Simulation summary

## tetragonal Nb$_9$Ta(101) (space group P4/mmm), 12.8 Å slab
r2SCAN results
specific surface energy: 2.49 J m-2

## H3OBr, neutral H vacancy in a sheet, 35-atom cell
HSE06 results
remark: doubtful
ionization energy: 7.96 eV

## hexagonal Pb$_2$InLa$_6$ (space group P$\bar{6}$2m)
mBEEF results
density of electronic states g(E) within roughly 0.4 eV on either side of the Fermi level: 1.316 states/eV per atom

## MgBe3Ge4P8 (space group C2)
r2SCAN results
volume: 18.6 Å3/atom

## PtZn7 (space group Fm-3m)
PBEsol results
ΔE$_f$: -0.16 eV/atom

## monoclinic Ge$_4$Sn$_2$STe$_5$ (space group Cm)
PBEsol results
remark: doubtful: the cells may differ in a second way, such as a distortion that only some of them made, so their differences needn't come from the stated change
lattice parameter along the a axis: 7.261 Å
unit cell dimension b: 4.188 Å

## rhombohedral AlGaS$_3$ (space group R3c)
PET-OMat-S (machine-learned potential) results
bulk modulus B: 89 GPa

## L12 Mn$_3$Sb(111) (space group Pm$\bar{3}$m), 6.5 Å slab
rev-vdW-DF2 results
electron work function: 4.37 eV

## tetragonal MnCs$_3$H$_5$ (space group I4/mcm)
PBEsol results
largest local magnetic moment (spin contribution): 3.458 μB

## monoclinic Sn$_3$Au (space group C2), neutral Au interstitial, cell size N$_{atoms}$ = 32
PBEsol results
largest displacement magnitude among host-lattice atoms: 0.888 Å

## LaCrS3 (space group Pnma), Sb substituting for S (next to 2 Cr), 1 in 24
r2SCAN results
substitution energy E$_{sub}$: 3.06 eV

## MgCaP$_2$Se$_6$, neutral Se vacancy in a sheet, 30-atom simulation cell, with respect to the elemental phases
HSE06 results
remark: doubtful: it includes the strain energy of another functional's geometry
formation enthalpy: 1.21 eV

## monoclinic WHfS$_4$(100) (space group P2$_1$), 11.3 Å slab
mTASK results
conduction band minimum below the vacuum level: 4.65 eV

## TiTa2Si2Ge4 (space group C2)
PET-MAD-S 1.6 (machine-learned potential) results
G$_H$: 112.8 GPa
polycrystalline Young's modulus (Hill): 266.8 GPa
maximum phonon frequency at Γ (simulation cell): 329.8 cm-1
ΔE$_{mix}$ vs. C222 TiTa$_2$Ge$_6$ and C222 TiTa$_2$Si$_6$: 12.77 meV per atom
polycrystalline Poisson's ratio ν (Hill average): 0.182
polycrystalline longitudinal elastic wave velocity v$_l$: 5.633 km s⁻¹

## tetragonal In$_3$CuSr (space group I4mm)
HSE06 results
density of electronic states g(E) within roughly 0.2 eV on either side of the Fermi level: 0.329 states/eV per atom

## orthorhombic GaInSe$_2$ (space group Pmm2)
rVV10 results
bulk modulus B: 29 GPa

## orthorhombic ZnCd$_3$SeTe$_3$ (space group Pmm2), Cd-site Al (next to 1 Se and 3 Te), site fraction 1/12
r2SCAN results
remark: doubtful
substitution energy E$_{sub}$: 0.91 eV

## cubic SiN$_2$(001) (space group Pa$\bar{3}$), 11.1 Å slab
r2SCAN results
ionization energy: 6.11 eV

## 2H-niobium disulfide
HSE06 results
remark: doubtful: a missing or small moment may come from starting with too little spin, or none
density of electronic states g(E) within roughly 0.4 eV on either side of the Fermi level: 0.613 states/eV per atom

## Co2Ni3Cu (space group P-3m1), (0001) surface, 6.1 Å film
EAM (force field) results
specific surface energy: 1.69 J m-2

## orthorhombic Ga$_3$Tl$_6$ZrHf$_2$ (space group Fmmm)
PET-MAD-S 1.6 (machine-learned potential) results
ΔE$_f$: 0.00 eV/atom

## Ni6In2C (space group P4/mmm), neutral Ni vacancy (12-fold site), 36-atom cell, from the pure elements
LDA results
remark: doubtful: it includes the strain energy of another functional's geometry
formation enthalpy: 0.90 eV

## monoclinic Cu$_2$Ag$_4$Fr$_2$TeS$_3$ (space group Cm)
LAK results
remark: doubtful: it includes the strain energy of another functional's geometry
ΔE$_{mix}$ vs. C2/m FrAg$_2$CuTe$_2$ and C2/m FrAg$_2$CuS$_2$: 5.813 meV per atom

## monoclinic MnCuSrSe$_3$(010) (space group P2$_1$/m), 3.9 Å slab
BEEF-vdW results
density of electronic states g(E) within roughly 0.2 eV on either side of the Fermi level: 0.395 states/eV per atom
spin polarization near the Fermi level: 100 %
largest local magnetic moment (spin contribution): 3.623 μB

## tetragonal Rh$_2$MgSrGe$_2$ (space group P4mm)
r2SCAN results
density of electronic states g(E) within roughly 0.4 eV on either side of the Fermi level: 0.377 states/eV per atom

## tetragonal AlGaAg$_2$O$_4$ (space group I$\bar{4}$), neutral Ag vacancy (site 2 of 2), 32-atom simulation cell, with respect to the elemental phases
PET-OMat-S (machine-learned potential) results
formation enthalpy: 0.44 eV

## monoclinic TiGe$_3$O$_8$ (space group P2/m), neutral Ge-on-Ti antisite defect, 48-atom simulation cell, with respect to the elemental phases
PBEsol results
formation enthalpy: 4.35 eV

## L12 Pt$_3$Cr, Cr-site Sn, site fraction 1/8
HSEsol results
density of electronic states g(E) within roughly 0.4 eV on either side of the Fermi level: 0.720 states/eV per atom
spin polarization near the Fermi level: 31.89 %
largest local magnetic moment (spin contribution): 3.461 μB

## Sc2Cu2Sn (space group Cmmm), (110) surface, 3.9 Å film
HSE06 results
remark: doubtful: it includes the strain energy of another functional's geometry
specific surface energy: 1.44 J m-2

## Mn$_2$TiS$_6$, neutral Mn vacancy in a sheet, cell size N$_{atoms}$ = 27
r2SCAN results
vertical height h between the lowest and highest atoms: 2.955 Å
average nearest-neighbor outward relaxation at the defect site: -0.288 Å
largest displacement magnitude among host-lattice atoms: 1.718 Å

## monoclinic VAgSrTe$_3$(001) (space group P2$_1$/m), 9.4 Å slab
LDA results
density of electronic states g(E) within roughly 0.2 eV on either side of the Fermi level: 0.608 states/eV per atom
spin polarization near the Fermi level: 99.98 %
largest local magnetic moment (spin contribution): 2.375 μB

## Sr2PdGe2 (space group C2/m), (010) surface, 6.6 Å film
vdW-DF3-opt2 results
remark: doubtful: it includes the strain energy of another functional's geometry
specific surface energy: 0.96 J m-2